Calculations on the reaction Hf(NEtMe)4 → HfC12H32N4(H)* (in which the surface's O-H bond parts, with what it took from the surface in brackets; Hf(NEtMe)4 = tetrakis(ethylmethylamido)hafnium) at a full inhibitor layer of butylphosphonic acid (bound by BuPO3H2 + OH* → PC4H10O3* + H2O; 3.3 per nm²), less one molecule per cell, on non-crystalline HfO$_{2}$ with 6.7 surface OH groups per square nanometer (1.19 nm² periodic slab, gas held at 10 Pa) with transition-state theory on r2SCAN+rVV10 (remark: not checked against measurements; from a constrained structure, not a true saddle; one patch of a glass that a learned potential made; the product can fall back, so it assumes a further step that takes 1 s; with estimated vibrations) yield a log10 of the net rate per site in s⁻¹ at 150 °C, ignoring competing reactions of 3.2, a log10 of the net rate per site in s⁻¹ at 250 °C, ignoring competing reactions of -0.8 and a log10 of the net rate per site in s⁻¹ at 350 °C, ignoring competing reactions of -3.6. With optB88-vdW//r2SCAN+rVV10, we obtain for the reaction N-H* + Hf(NEtMe)4 → N-Hf(NEtMe)3* + HNEtMe (Hf(NEtMe)4 = tetrakis(ethylmethylamido)hafnium) on TiN(111), with a full layer of NH in the places of the next N (1.47 nm² cell) (remark: r2SCAN+rVV10 missed its lab check on barriers; from a constrained structure, not a true saddle) an E$_{TS}$ − E$_{IS}$, with the adsorbed state as initial state (IS) of 1.11 eV and an energy of the transition state with respect to the separated reactants of -0.07 eV. With r2SCAN+rVV10, we obtain for the reaction C2H3O2* → CH3* + CO2 at a full inhibitor layer of acetic acid (bound by AcOH → C2H3O2* + ½ H2; 7.2 per nm²) on bare Pt(111) (1.67 nm² cell) an interatomic C–C distance at the TS for a bond that breaks of 2.00 angstrom, an O-Pt interatomic distance at the TS geometry (shorter of two bonds broken in the reaction) of 2.18 angstrom, an oxygen–platinum distance in the transition state for the longer of the two such bonds broken in the reaction of 4.23 angstrom, a lower limit on the imaginary-mode wavenumber at the TS of 784 cm⁻¹ and a zero-point energy (ZPE) correction to the activation barrier of -0.12 eV. With transition-state theory on HSE06-D3(BJ)//r2SCAN+rVV10, we obtain for the reaction O-H* + Hf(MeCp)2Me(OMe) → O-Hf(MeCp)2(OMe)* + CH4 (Hf(MeCp)2Me(OMe) = methoxo(methyl)bis(methylcyclopentadienyl)hafnium) on amorphous SiO$_{2}$ after drying, with exposed, strained Si and a free OH coverage of 1.4 per nm² (1.45 nm² periodic slab, gas held at 10 Pa) (remark: r2SCAN+rVV10 missed its lab check on sticking probabilities; one patch of a glass that a learned potential made; the slab has a lower form; with estimated vibrations) a log10 of the net rate per site in s⁻¹ at 150 °C, ignoring competing reactions of -8.2, a log10 of the net rate per site in s⁻¹ at 250 °C, ignoring competing reactions of -4.1, a log10 of the net rate per site in s⁻¹ at 350 °C, ignoring competing reactions of -2.6 and a log10 of the net rate per site in s⁻¹ at 450 °C, ignoring competing reactions of -2.9. With r2SCAN+rVV10, we obtain for the reaction O-[C3H9Si]* + MoCl5 → O-MoCl4* + [C3H9Si]Cl at a full inhibitor layer of (dimethylamino)trimethylsilane (bound by SiMe3(NMe2) + H* → SiC3H9* + C2H7N; 3.3 per nm²), less one molecule per cell, on Si$_{0.5}$Ge$_{0.5}$(100) surface in which each Si–Ge dimer has OH on Si and H on Ge, with the OH alternating between the two sides of the row (A = 1.22 nm² per cell) (remark: an electron may have moved between the precursor and the surface; one random arrangement of the alloy) a Si–Cl distance between the reacting atoms in the transition state of 2.50 angstrom, a Mo–O distance between the reacting atoms in the transition state of 2.22 angstrom, a Si–O distance between the reacting atoms in the transition state of 2.05 angstrom and a Mo–Cl distance between the reacting atoms in the transition state of 2.37 angstrom. With transition-state theory on rev-vdW-DF2//r2SCAN+rVV10, we obtain for bis(cyclopentadienyl)ruthenium adsorbed on bare NiSi(010), in the setting Pnma, whose b is the shortest axis (1.13 nm² cell) (remark: not checked against measurements; the adsorbed molecule has a nearly broken bond; the slab has a lower form) an Arrhenius activation energy for molecular desorption (250 °C) of 1.93 eV, a log10[k$_{des}$,mol (s⁻¹)] at 150 °C of -5.7, a log10[k$_{des}$,mol (s⁻¹)] at 250 °C of -1.3, a log10[k$_{des}$,mol (s⁻¹)] at 350 °C of 1.7 and a log10[k$_{des}$,mol (s⁻¹)] at 450 °C of 3.8. With transition-state theory on rev-vdW-DF2//r2SCAN+rVV10, we obtain for H2 adsorbed on a full inhibitor layer of acetic acid (bound by AcOH + OH* → C2H3O2* + H2O; 3.4 per nm²) on a-WO$_{3}$ with 4.1 OH/nm² (W native oxide model) (A = 1.46 nm² per cell) (remark: r2SCAN+rVV10 missed its lab check on layers' densities and losses; one patch of a glass that a learned potential made; the reference surface relaxed to a lower form) an Arrhenius activation energy for molecular desorption (250 °C) of 0.02 eV, a log10[k$_{des}$,mol (s⁻¹)] at 150 °C of 12.4, a log10[k$_{des}$,mol (s⁻¹)] at 250 °C of 12.5, a log10[k$_{des}$,mol (s⁻¹)] at 350 °C of 12.5 and a log10[k$_{des}$,mol (s⁻¹)] at 450 °C of 12.5. With transition-state theory on optB88-vdW//r2SCAN+rVV10, we obtain for the reaction Ru(PhEt)(Et-chd) → Ru(PhEt)* + Et-chd (Ru(PhEt)(Et-chd) = (1-ethyl-1,4-cyclohexadiene)(ethylbenzene)ruthenium) on amorphous Al2O3 with 7.2 F per nm² (1.11 nm² cell, gas at 10 Pa) (remark: not checked against measurements; one patch of a glass that a learned potential made; the slab has a lower form) an E$_{a}$ for desorption of the gaseous product (Arrhenius, 250 °C) of 0.56 eV and a log10(k$_{des}$/s⁻¹) of the gaseous product at 250 °C of 10.9. With r2SCAN+rVV10, we obtain for the reaction Hf(MeCp)2Me(OMe) → Hf(MeCp)2(OMe)* + Me* (with one of the surface's OH pulled off it and onto the Hf in the product's settled form, so that the unit has no bond to the surface; Hf(MeCp)2Me(OMe) = methoxo(methyl)bis(methylcyclopentadienyl)hafnium) on non-crystalline InGaZnO$_{4}$ with 6.9 surface OH groups per square nanometer (A = 1.16 nm² per cell) (remark: one patch of a glass that a learned potential made; the slab has a lower form) a d$_{TS}$(Hf–O) of the bond formed in the reaction of 2.18 angstrom, a d$_{TS}$(C–Ga) of the bond formed in the reaction of 2.46 angstrom, a Hf–C separation at the saddle point for the bond that breaks of 2.46 angstrom and a lower limit on the imaginary-mode wavenumber at the TS of 104 cm⁻¹. Calculations on tetrakis(dimethylamido)hafnium adsorbed on a full inhibitor layer of dichlorodimethylsilane (bound by SiMe2Cl2 → SiC2H6* + 2 Cl*; 2.0 per nm²), less one molecule per cell, on W (110), bare (A = 1.48 nm² per cell) with rev-vdW-DF2//r2SCAN+rVV10 (remark: not checked against measurements) yield a molecular adsorption energy (negative if bound) of -0.86 eV. With transition-state theory on optB88-vdW//r2SCAN+rVV10, we obtain for H2O adsorbed on a full inhibitor layer of (dimethylamino)trimethylsilane (bound by SiMe3(NMe2) + H* → SiC3H9* + C2H7N; 2.5 per nm²) on native-oxide model for ruthenium consisting of a disordered RuO$_{2}$ layer on Ru(0001) with 3.8 OH per square nanometre (1.57 nm² periodic slab, gas held at 10 Pa) (remark: r2SCAN+rVV10 missed its lab check on layers' densities and losses; its electronic state is in doubt; one patch of a glass that a learned potential made) a log10 of the fractional coverage of physisorbed or chemisorbed intact molecules in equilibrium with the gas at 250 °C, not counting reactions of -5.7. Calculations on the reaction Ru(EtCp)(NC4H4) → C11H12NRu* + H* (by C-H scission; Ru(EtCp)(NC4H4) = (ethylcyclopentadienyl)(pyrrolyl)ruthenium) at a full inhibitor layer of butanethiol (bound by BuSH → C4H9S* + ½ H2; 6.1 per nm²), less one molecule per cell, on Cu (111), bare (A = 1.48 nm² per cell) with r2SCAN+rVV10 yield a C–H distance between the reacting atoms in the transition state of 1.76 angstrom, a H–Cu distance between the reacting atoms in the transition state of 1.59 angstrom and a C–Cu distance between the reacting atoms in the transition state of 2.20 angstrom. Calculations on the reaction HfCp(NMe2)3 → Hf(C5H5)(NMe2)2* + NMe2* (HfCp(NMe2)3 = (cyclopentadienyl)tris(dimethylamido)hafnium) at a full inhibitor layer of octylphosphonic acid (bound by OctPO3H2 → PC8H18O3* + ½ H2; 5.7 per nm²) on bare Ru(0001) (1.57 nm² cell, gas at 10 Pa) with transition-state theory on rev-vdW-DF2//r2SCAN+rVV10 (remark: not checked against measurements; a surface atom is drawn up, over an unknown barrier; from a constrained structure, not a true saddle; the final products' energy is unknown; with estimated vibrations) yield a log10 of the net rate per site in s⁻¹ at 150 °C, ignoring competing reactions of -125.2, a log10 of the net rate per site in s⁻¹ at 250 °C, ignoring competing reactions of -102.6 and a log10 of the net rate per site in s⁻¹ at 350 °C, ignoring competing reactions of -87.3. Calculations on the reaction Si-H* + Ru(PhEt)(Et-chd) → Si-Ru(Et-chd)(PhEt·H)* (Ru(PhEt)(Et-chd) = (1-ethyl-1,4-cyclohexadiene)(ethylbenzene)ruthenium) on hydrogen-terminated 4H-SiC(0001) surface with one H bonded to each topmost Si (0.98 nm² periodic slab, gas held at 10 Pa) with transition-state theory on rev-vdW-DF2//r2SCAN+rVV10 (remark: this method missed its lab check on sticking probabilities; a higher saddle may lie on the way; a lower path may exist; crowded by its periodic images; on the hexagonally stacked one of this polytype's two terraces; with estimated vibrations) yield a log10 k$_{fwd}$ (k$_{fwd}$ in s⁻¹, adsorbed reactant) at 250 °C of -10.3. Calculations on the reaction MoCl5 → MoCl4* + Cl* at a full inhibitor layer of octylphosphonic acid (bound by OctPO3H2 → PC8H18O3* + ½ H2; 5.9 per nm²), less one molecule per cell, on Mo (110), bare (A = 1.54 nm² per cell) with rev-vdW-DF2//r2SCAN+rVV10 (remark: not checked against measurements; from a constrained structure, not a true saddle; the reference layer relaxed to a lower form; the top may be a constrained point on the way into the layer) yield an energy of the transition state with respect to the separated reactants of 0.97 eV. With r2SCAN+rVV10, we obtain for the reaction Ru(EtCp)2 → Ru(EtCp)* + EtCp* (with further changes of bonds; Ru(EtCp)2 = bis(ethylcyclopentadienyl)ruthenium) on Ge(100)-2×1:H, with a single H on every dimer atom (A = 1.28 nm² per cell) (remark: not checked against measurements; other bonds change too) a reaction energy to the adsorbed products relative to the separated reactants (annealed surface) of 0.37 eV.